Simulation summary

We ran HSEsol+SOC on PtAu2In (I-4m2) and found that its density of electronic states g(E) within roughly 0.2 eV on either side of the Fermi level is 0.252 states/eV per atom and its mean Fermi speed is 10.95 10⁵ m/s. When SrAl (I4/mmm) (on the lattice of BaAl) is calculated with HSE06, the density of electronic states g(E) within roughly 0.2 eV on either side of the Fermi level is 0.565 states/eV per atom. We ran PBEsol on AlHfPd2 (P4/mmm) (keeping the MgHfPd2 lattice) and found that its density of electronic states g(E) within roughly 0.2 eV on either side of the Fermi level is 0.742 states/eV per atom, its mean Fermi speed is 4.784 10⁵ m/s, its Drude plasma energy ħω_p averaged over directions is 5.649 eV, its intraband plasma energy for polarisation parallel to the basal plane is 5.742 eV, its intraband plasma frequency ω_p (E ∥ c) is 5.459 eV and its ρ × λ (directional average) is 8.808 10⁻¹⁶ Ω m². When ordered GaP0.5Sb0.5 (R3m) (-2.4% [0001] uniaxial strain) is calculated with r2SCAN, the density of electronic states g(E) within roughly 0.2 eV on either side of the Fermi level is 0.019 states/eV per atom, the E(ε) − E(0) is 5.938 meV atom⁻¹ and the uniaxial normal stress (compression negative) is -3.243 GPa. We ran rev-vdW-DF2+SOC on MnCo2Ge (Fm-3m) (+0.8% uniaxial strain along [111]) and found that its density of electronic states g(E) within roughly 0.2 eV on either side of the Fermi level is 0.313 states/eV per atom, its largest atomic spin magnetic moment is 3.004 μ_B and its maximum absolute m_orb over all atomic sites is 0.029 μ_B. When unstrained MnCo2Ge (Fm-3m) is measured, the ordered moment is 3.61 μB (for Mn, spin moment, neutron scattering). We ran HSE06 on BaSr3Pd (Pm-3m) (remark: doubtful) and found that its density of electronic states g(E) within roughly 0.2 eV on either side of the Fermi level is 0.683 states/eV per atom. We ran LDA on CaRu2GeAs (I4mm) (+0.5% biaxial strain parallel to (100)) and found that its density of electronic states g(E) within roughly 0.2 eV on either side of the Fermi level is 0.548 states/eV per atom. When HgSnSbBi (R3m) is calculated with PBEsol+SOC, the density of electronic states g(E) within roughly 0.2 eV on either side of the Fermi level is 0.250 states/eV per atom and the mean Fermi speed is 4.651 10⁵ m/s. We ran r2SCAN+SOC on Ba2TiMnSe6 (P-3m1) (remark: not the ground state) and found that its density of electronic states g(E) within roughly 0.2 eV on either side of the Fermi level is 0.246 states/eV per atom, its largest atomic spin magnetic moment is 3.302 μ_B and its maximum absolute m_orb over all atomic sites is 0.029 μ_B. We ran AM05 on TaIrPtNi (I-4m2) and found that its density of electronic states g(E) within roughly 0.2 eV on either side of the Fermi level is 0.741 states/eV per atom and its mean Fermi speed is 3.340 10⁵ m/s. When BaTiAs2 (P63/mmc) (+3.6% (0001) biaxial strain, out-of-plane dimension fixed) is calculated with PBEsol, the density of electronic states g(E) within roughly 0.2 eV on either side of the Fermi level is 0.324 states/eV per atom, the E(ε) − E(0) is 24.31 meV atom⁻¹ and the mean in-plane stress σ_∥ (positive = tensile) is 4.288 GPa. We ran vdW-DF3-opt1 on MoN (molybdenum mononitride) (P63/mmc) and found that its density of electronic states g(E) within roughly 0.2 eV on either side of the Fermi level is 0.383 states/eV per atom. We ran SCAN on purple plague (AuAl2) (Fm-3m) (-1.5% biaxial strain in the (111) plane, other dimensions held) and found that its density of electronic states g(E) within roughly 0.2 eV on either side of the Fermi level is 0.285 states/eV per atom, its mean Fermi speed is 11.35 10⁵ m/s, its E(ε) − E(0) is 7.725 meV atom⁻¹ and its mean in-plane stress σ_∥ (positive = tensile) is -4.655 GPa. When Ti3VC3N (R3m) is calculated with HSE06, the density of electronic states g(E) within roughly 0.2 eV on either side of the Fermi level is 0.234 states/eV per atom. When Ta2TiNi (P4mm) (keeping the Zr2TiNi lattice) is calculated with r2SCAN, the density of electronic states g(E) within roughly 0.2 eV on either side of the Fermi level is 0.782 states/eV per atom, the mean Fermi speed is 3.224 10⁵ m/s, the Drude plasma energy ħω_p averaged over directions is 3.818 eV, the intraband plasma energy for polarisation parallel to the basal plane is 4.200 eV, the intraband plasma frequency ω_p (E ∥ c) is 2.907 eV and the ρ × λ (directional average) is 12.69 10⁻¹⁶ Ω m². When V2In2N (R-3m) is calculated with r2SCAN+D3(BJ)-ATM, the density of electronic states g(E) within roughly 0.2 eV on either side of the Fermi level is 0.682 states/eV per atom.